DFT results

21R-carborundum (R3m, No. 160), +3.6% strain along [1-100], no Poisson relaxation by Tersoff (force field) => E_strain 19.48 meV/atom, applied uniaxial stress (σ > 0 for tension) 16.37 GPa
ZnZr3 (P-6m2, No. 187) by GGA-PBEsol => cell volume per atom 20.6 Å³/atom
1T-niobium(IV) selenide, -0.75% axial strain in the [1-100] direction by rVV10 (remark: without LO-TO splitting) => ω_max(Γ) 290 1/cm
NaLiTa2S4 (P-3m1, No. 164), -0.5% equibiaxial strain in (0001) by mBEEF => cell volume per atom 16.2 Å³/atom